- gaseous AsI2, name: arsenic diiodide: binary-encounter-Bethe (BEB) theory on Hartree-Fock orbitals with an ωB97M-V threshold (remark: not checked against measurements) total electron-impact ionization cross section at the peak 14.4 Å², incident electron energy at maximum ionization cross section 53 eV
- gaseous AlMe(NMe2), name: (dimethylamido)(methyl)aluminium: binary-encounter-Bethe (BEB) theory on Hartree-Fock orbitals with an ωB97M-V threshold (remark: not checked against measurements) total electron-impact ionization cross section at the peak 14.2 Å², incident electron energy at maximum ionization cross section 68 eV
- gaseous ReMe3, name: trimethylrhenium: binary-encounter-Bethe (BEB) theory on Hartree-Fock orbitals with an ωB97M-V threshold (remark: not checked against measurements; Hartree-Fock's electronic state may differ from DFT's) total electron-impact ionization cross section at the peak 15.3 Å², incident electron energy at maximum ionization cross section 70 eV
- gaseous Si(NEt2)2, name: bis(diethylamido)silicon: binary-encounter-Bethe (BEB) theory on Hartree-Fock orbitals with an ωB97M-V threshold (remark: not checked against measurements) total electron-impact ionization cross section at the peak 28.8 Å², incident electron energy at maximum ionization cross section 74 eV
- gaseous Si(O)H2, name: dihydridooxosilicon: binary-encounter-Bethe (BEB) theory on Hartree-Fock orbitals with an ωB97M-V threshold total electron-impact ionization cross section at the peak 5.23 Å²
- gaseous CFBr3, name: tribromofluoromethane: binary-encounter-Bethe (BEB) theory on Hartree-Fock orbitals with an ωB97M-V threshold (remark: not checked against measurements) total electron-impact ionization cross section at the peak 13.4 Å², incident electron energy at maximum ionization cross section 71 eV
- gaseous Si(nPr)(OMe)2, name: dimethoxo(propyl)silicon: binary-encounter-Bethe (BEB) theory on Hartree-Fock orbitals with an ωB97M-V threshold (remark: not checked against measurements) total electron-impact ionization cross section at the peak 19.3 Å², incident electron energy at maximum ionization cross section 78 eV
- gaseous Hf(OMe), name: methoxohafnium: binary-encounter-Bethe (BEB) theory on Hartree-Fock orbitals with an ωB97M-V threshold (remark: not checked against measurements; its ionization threshold is unsure; Hartree-Fock's electronic state may differ from DFT's) total electron-impact ionization cross section at the peak 10.5 Å², incident electron energy at maximum ionization cross section 60 eV